Simulation summary

Ba8Pt7ZrTe8O48 [P312], (0001) surface
functional: r2SCAN
remark: may be polar
surface energy σ: 1.76 J m-2

LuNiP [P63/mmc]
functional: r2SCAN
net magnetization: 0.00 μB per atom

trigonal Ba4Ir2O9 [P-3m1]
functional: r2SCAN
remark: the magnetic order is undecided
net magnetization: 0.27 μB per atom

fergusonite SmNbO4
functional: r2SCAN
G-modulus: 57 GPa
Young's modulus: 151 GPa

ZnSnBiAs [R3m], (01-12) surface
functional: RPBE
remark: relaxed again to a volume 10% larger than its try's
E_ads of CO (RPBE): -0.08 eV
E_ads of COOH (RPBE): -0.18 eV
ΔE_CO* − ΔE_COOH* calculated with RPBE: 0.09 eV

Ti [Fm-3m], (001) surface
functional: r2SCAN
surface energy σ: 1.77 J m-2
expt.: Ti (phase not stated): mean surface energy = 1.7 J/m² (high temperature, printed temperature unit doubtful)

orthorhombic MnNi3Ga [Amm2], elements: metals
functional: r2SCAN
E_form of the lowest-energy stoichiometric antisite pair: 0.07 eV

Li3Ni4SbO8 [C2/m], (11-1) surface
functional: r2SCAN+U
remark: may be polar
surface energy σ: 1.12 J m-2

rhombohedral Pd3Se2(10-11) [R32]
functional: RPBE
remark: on (10−11), next to Pd and Se
activation barrier Ea for dissociating gaseous O2 on the surface, calculated with the RPBE functional: 1.18 eV
ETS for O2 dissociation in RPBE: 1.18 eV
E_ads(dissociated O2, adjacent fragments, RPBE): 0.37 eV

Cs2Ba2(CO3)3 [I213]
functional: DD-r2SCANH with spin-orbit coupling
computed VBM–CBM gap: 8.62 eV

monoclinic Li2C2O4 [P2_1/c], ion: Cu, by: interstitial, directions: 1
functional: r2SCAN (on a learned potential's structures, which DFT didn't relax again where its forces were small, with any size correction from that potential's own relaxations)
lowest energy barrier for long-range migration of interstitial Cu: 0.526 eV

rhombohedral CaNi4O8 [R-3m]
functional: r2SCAN
net magnetization: 0.00 μB per atom

monoclinic LiLaSe2 [P2_1/c]
functional: r2SCAN
atomic volume: 24.5 Å³ per atom

kyawthuite (BiSbO4)
functional: r2SCAN for the defects, against the other code's G0W0 band edges
p-type pinning level above the G0W0 valence band edge: 1.53 eV
n-type pinning energy below the G0W0 conduction band minimum: 0.14 eV

orthorhombic Ti3SnO8 [Immm]
functional: r2SCAN+U
D_calc: 4.97 g/cm3
energy relative to competing phases: 30 meV atom⁻¹

NaAg7B24O40 [P1]
functional: r2SCANh
computed Eg (with SOC): 3.76 eV
D_calc: 4.21 g/cm3
energy relative to competing phases: 8 meV atom⁻¹